1. adsorbed CH3OH on Ir(211) (cyclopentadienyl precoverage 1.6 nm⁻²), 1.82 nm² of surface per periodic cell: rev-vdW-DF2 shortest adsorbate-to-substrate O–Ir bond distance 2.26 Å, r(C–H) within the adsorbate 1.10 Å, r(C–O) within the adsorbate 1.45 Å, r(O–H) within the adsorbate 0.99 Å